Simulation summary

Task: estimate the derived from the RPA on formation and cohesion (on PBEsol's orbitals) result for MgNi₂Sn (Fm-3m).
Answer: formation energy per Mg atom by the RPA -1.23 eV